{"compound": "chalcopyrite ZnGeSb2", "space_group": "I-42d", "system": "(112) surface", "method": "r2SCAN+rVV10", "remark": "may be polar", "surface energy σ [J/m2]": 0.72}
{"compound": "inverse spinel Mg2SnO4", "space_group": "Imma", "system": "(211) surface", "method": "r2SCAN+rVV10", "surface energy σ [J/m2]": 1.70}